Calculated properties

[r2SCAN on HSE06 geometries] beta-silicon nitride, pair made of a nitrogen monovacancy and a silicon monovacancy, charge 0, spin 1/2, on the N site with 3 Si at a mean 1.73 Å, about Cs symmetry, nucleus: Si with 4 N at 1.63 to 1.77 Å, 4.28 Å from the atom with the most spin, mean of 2 alike (remark: the isotropic part lacks core polarization): ²⁹Si a_iso = 2.86 MHz, anisotropic ²⁹Si hyperfine constant b (A∥ = a + 2b) = -0.58 MHz
[rev-vdW-DF2] Ni(Me-amd)2 adsorbed on Ni(111), Me-amd: N,N'-dimethylacetamidinate: change in zero-point energy upon adsorption = 0.05 eV, adsorbate net charge from Bader charge analysis = -0.52 e, work function change upon adsorption at one adsorbate per 1.32 nm² = -1.60 eV, highest harmonic wavenumber of the adsorbate = 3036 cm⁻¹
[scalar-relativistic r2SCAN] single gas-phase pair of neutral Na and Ti atoms, lowest electronic state found, spin-unrestricted: spin-squared expectation value ⟨S²⟩ at 1.5 Å = 3.82, spin-squared expectation value ⟨S²⟩ at 1.6 Å = 3.82, spin-squared expectation value ⟨S²⟩ at 1.8 Å = 3.83, spin-squared expectation value ⟨S²⟩ at 2 Å = 3.83, spin-squared expectation value ⟨S²⟩ at 2.2 Å = 3.84, spin-squared expectation value ⟨S²⟩ at 2.4 Å = 3.88
[DFT (PBEsol)] perovskite SrTiO3 with 3 Ba for Sr in 4 formula units, lowest arrangement found, (111) film at 0% biaxial strain, space group Pm, pseudocubic axes a ≤ b ≤ c, single domain at 0 K and fixed strain (remark: the same calculation in r2SCAN+rVV10 missed its lab check; for one orientation of the dopants; the cell is polar, so this may be a frozen ferroelectric's response; omits the quantum motion that keeps real SrTiO3 non-polar): average static permittivity ⟨ε_s⟩ = 78.8, through-thickness static relative permittivity = 91.0, static dielectric constant ε_0 in the a direction = 95.9, b-axis static k value = 70.3, ε_c(0) = 70.3
[HSE06 on r2SCAN geometries] amorphous form of InGaZnO4, O atom (bonded to 2 In, 1 Ga and 1 Zn; 2.33 Å from the defect) at an O vacancy (charge 0; the missing O was bonded to 2 In, 1 Ga and 1 Zn; nearest metals In at 2.0 Å, In at 2.1 Å, Ga at 2.4 Å, Zn at 2.4 Å and In at 3.2 Å) (remark: such values missed their lab check; a learned potential made the glass): oxygen-17 quadrupolar coupling C_Q = -2.34 MHz
[r2SCAN-D4//PBE0-D3(BJ)] gas-phase reaction Mg(OAc)2 → Mg(OAc) + OAc (remark: not checked against measurements): BDE_298 = 501.7 kJ/mol
[DFT (r2SCAN)] amorphous indium gallium oxide with an atomic In:Ga ratio of 3:1, Ga atom (bonded to 4 O; 3.01 Å from the defect) at interstitial H (charge -1; as H on metal; nearest metals Ga at 1.5 Å, Ga at 3.0 Å, In at 3.0 Å, Ga at 3.1 Å and Ga at 3.2 Å) (remark: not checked against measurements; a learned potential made the glass; usually not the lowest form at this charge; without the cell's charged background, about 0.2 eV higher per unit of positive charge; with the core hole its sign may differ): initial-state ΔBE(Ga 1s) vs. the Ga mean in the defect-free film = 0.38 eV, Ga 1s binding energy shift without final-state effects, relative to the same atom in the absence of the defect = 0.05 eV
[hybrid DFT (HSE06)] monoclinic HfO2 (space group P21/c), Co on Hf's site, charge +1, spin 1, about C1 symmetry, nucleus: Co with 6 O at 1.83 to 2.06 Å, part of the defect and with the most spin (remark: transition-metal guests' couplings missed their lab check; a lower, rearranged state exists; the ground state is unsure; the orbital term is left out, and may be large): one-third of the trace of the ⁵⁹Co hyperfine tensor = -66.5 MHz, ⁵⁹Co dipolar hyperfine term A_dip (A_∥ = A_iso + 2A_dip) = 59.4 MHz
[r2SCAN+rVV10] bare Ru(0001), reaction MoO2Cl2 → MoOCl2* + O* at a full inhibitor layer of 3-hexyne (bound by hexyne → C6H9* + ½ H2; 3.2 per nm²), 1.57 nm² cell (remark: not checked against measurements; from a constrained structure, not a true saddle; the inhibitors move aside, over an unknown barrier; the top may be a constrained point on the way into the layer): ΔE‡ relative to the separated reactants = 0.12 eV, shift of the transition-state energy by the inhibitor, inhibited less uninhibited surface, each at its best site = 3.18 eV
[PBE0-D3(BJ)] gas-phase reaction HfCl3(NHEt) → HfCl3(NH2) + C2H4: magnitude of the imaginary vibrational frequency at the first-order saddle point = 1892 cm⁻¹, transition-state C-H bond length (bond being broken) = 1.318 angstrom, transition-state N-C bond length (bond being broken) = 2.167 angstrom, d_TS(N-H), forming bond = 1.473 angstrom
[harmonic transition-state theory on rev-vdW-DF2] the reaction IrF* → Ir* + F* on Ir(211) precovered with 5.5 F per nm², 1.09 nm² cell (remark: this method missed its lab check on clean surfaces' barriers; the barrier may be too high, as the path starts above the reactants' lowest state; may be too fast, as any rise to the separated fragments isn't counted): log10 k_fwd (s⁻¹) at 200 °C = -5.1, log10 k_fwd (s⁻¹) at 300 °C = -2.1, log10 k_fwd (s⁻¹) at 400 °C = 0.0
[scalar-relativistic r2SCAN] single gas-phase pair of neutral Li and Ru atoms, lowest electronic state found, spin-unrestricted: net number of unpaired electrons at 0.8 Å = 1, net number of unpaired electrons at 0.9 Å = 1, net number of unpaired electrons at 1 Å = 1, net number of unpaired electrons at 1.1 Å = 1, net number of unpaired electrons at 1.2 Å = 1, net number of unpaired electrons at 1.3 Å = 1
[scalar-relativistic CCSD(T)] single gas-phase pair of neutral W and Pb atoms, lowest electronic state found, spin-unrestricted (remark: less sure, as one determinant describes the pair poorly; unlike r2SCAN's): net number of unpaired electrons at 2 Å = 2
[one-shot HSE06 on r2SCAN+rVV10 orbitals and geometries] slab model of the monoclinic Hf0.5Zr0.5O2 (110) surface (P21/c, free-standing, 8 cation layers), Hf and Zr in alternate planes, bare (remark: not checked against measurements; the k-mesh can miss a band edge): depth of the valence band maximum below the higher of the two surface vacuum levels = 6.72 eV, lower of the two faces' vacuum levels minus the valence band edge energy = 6.67 eV, electron affinity E_ea of the termination with the higher vacuum energy = 1.49 eV, E_vac − E_CBM on the side where the vacuum level is lower = 1.44 eV, calculated energy gap (counting any surface states) = 5.2 eV
[RPBE-D3//r2SCAN+rVV10] AlMe3 adsorbed on fluorinated anatase TiO2(001), with 4.7 terminal F per nm², coverage 0.78 per nm², intact (remark: not checked against measurements; the real surface's reconstruction is left out; counts from the monomer, though the vapour can be largely dimers; at best metastable, as a reacted form is lower in r2SCAN+rVV10): E_ad (negative values indicate attraction to the surface) = -1.07 eV
[scalar-relativistic ωB97M-V] single gas-phase pair of neutral H and Kr atoms, lowest electronic state found, relative to the separate atoms (remark: not checked against measurements): two-body interaction energy at 0.25 Å separation = 468.6 eV, two-body interaction energy at 0.3 Å separation = 314.5 eV, two-body interaction energy at 0.35 Å separation = 223.5 eV, two-body interaction energy at 0.4 Å separation = 165.4 eV, two-body interaction energy at 0.45 Å separation = 125.5 eV, two-body interaction energy at 0.5 Å separation = 96.51 eV
[rev-vdW-DF2] the reaction SiCl2N(CH3)2* → N(CH3)2* + SiCl2* on Si-terminated CoSi2(111): breaking N-Si bond distance at the TS = 2.90 angstrom, TS imaginary mode frequency with a frozen slab (absolute value) = 91 cm⁻¹, net Bader charge of the adsorbate at the transition state = -0.62 e, zero-point energy contribution to the forward activation barrier = -0.05 eV
[RPBE on r2SCAN geometries] Ta2C (space group P-3m1), interstitial Ru (remark: not checked against measurements; a lower, disordered structure isn't counted): solution energy of Ru relative to bulk Ru = 6.22 eV
[harmonic transition-state theory on rev-vdW-DF2] AlH(CH3)* dissociation into AlH* and CH3* on the Al/Ir-terminated IrAl(110) surface (remark: this method missed its lab check on barriers; the barrier may be far too high, as the path may not begin at the reactant's lowest pose; an earlier saddle may be higher): log10(k_rev/s⁻¹) at 300 °C, per site at unit coverages = 7.0
[RPBE on rescaled r2SCAN geometries] tetragonal tantalum arsenide (space group I41md), suspended 1.01 nm diameter [100]-oriented nanowire, 16 atoms per repeat, as Ta8As8 (remark: not checked against measurements; partly reconstructed from the ideal cut): E − E_bulk per atom at 0 K = 0.643 eV/atom, effective surface energy γ_eff at 0 K (excess energy per nominal area) = 1.47 J/m²
[hybrid DFT (HSE06)] 4H-SiC (space group P63mc), Cl on C's site next to a vacancy of Si, 4H polytype, charge 0, spin 1/2, on the hexagonal site of C and the quasi-cubic site of Si, about C1 symmetry, nucleus: Si with 4 C at 1.84 to 1.90 Å, 1.84 Å from the atom with the most spin, the lower in isotropic coupling's size of 2 such (remark: the isotropic part lacks core polarization): smallest-magnitude principal value of the ²⁹Si hyperfine tensor = 26.3 MHz, ²⁹Si principal hyperfine coupling constant (intermediate in magnitude) = 28.9 MHz, ²⁹Si A-tensor eigenvalue of greatest magnitude = 31.2 MHz
[r2SCAN ΔSCF] 2H-molybdenum disulphide, pair made of a nitrogen dopant on a sulfur site and an oxygen dopant on a sulfur site, 2H polytype, at the measured lattice, charge -1, atom: O with 3 Mo at 2.08 Å and 1 N at 2.39 Å, part of the defect (remark: such values missed their lab check): O 1s XPS chemical shift vs. O on the S site (q = 0) = -0.69 eV, O 1s initial-state CLS vs. O_S (q = 0) = -0.67 eV, final-state contribution to the O 1s core-level shift relative to O on the S site in charge state 0 = -0.02 eV
[LAK on r2SCAN geometries] amorphous gallium zinc oxide with an atomic Ga:Zn ratio of 5:1, Ga atom (neighbours O at 1.81, 1.86 and 1.87 Å; H at 1.65 Å; nearest metal Ga at 2.72 Å; 1.65 Å from the defect) at an O vacancy holding one H (charge 0; as H on metal; the missing O was bonded to 2 Ga and 1 Zn; nearest metals Ga at 1.8 Å, Zn at 2.0 Å, Ga at 2.2 Å, Ga at 2.6 Å and Ga at 2.8 Å) (remark: a learned potential made the glass; this form is never the stable one in HSE06): s-channel spin population in the atom's projector augmented-wave sphere = 0.003 electrons, on-site p spin magnetisation within the PAW radius = 0.016 electrons, local d spin magnetization in the PAW sphere = 0.004 electrons
[transition-state theory on r2SCAN+rVV10] amorphous Ta2O5 with 4.7 OH per nm², tetrakis(dimethylamido)hafnium adsorbed on a full inhibitor layer of ethanol (bound by EtOH + OH* → C2H5O* + H2O; 4.7 per nm²), less one molecule per cell,, 1.27 nm² cell, gas at 10 Pa (remark: not checked against measurements; one patch of a glass that a learned potential made; the slab has a lower form; with estimated vibrations): log10 θ_eq of the intact molecule at 250 °C, neglecting reactions = -3.2